Computed values

r²SCAN+rVV10 gives mercury(II) telluride (space group P3_221) an energy of the cheapest swap of two unlike atoms of 2.04 eV.

r²SCAN+rVV10 gives HgZn3Te4 (space group P3m1) a shear modulus of 21 GPa and a Young's modulus of 54 GPa.